DFT results

## ordered Cd0.2Zn0.8Te in Cm, neutral zinc vacancy (VZn) (site 4 of 4), 30-atom supercell, elemental reference states
DFT (LDA) results
remark: doubtful: it includes the strain energy of another functional's geometry
energy of formation: 2.45 eV

## Hf1 N6 Ti4 Zr1 in P3m1, neutral nitrogen vacancy (VN) (site 5 of 6), 48-atom supercell, elemental reference states
r2SCAN+SOC results
remark: doubtful: it includes the strain energy of another functional's geometry
energy of formation: 3.01 eV

## ordered In0.8Ga0.2As in Cm, neutral arsenic vacancy (VAs) (site 5 of 5), 30-atom supercell, elemental reference states
SevenNet-0 (machine-learned potential) results
energy of formation: 1.45 eV

## Ni2 Si6 Ti1 in P-3m1, neutral nickel vacancy (VNi), 36-atom supercell, elemental reference states
vdW-DF-cx results
remark: doubtful: it includes the strain energy of another functional's geometry
energy of formation: 2.00 eV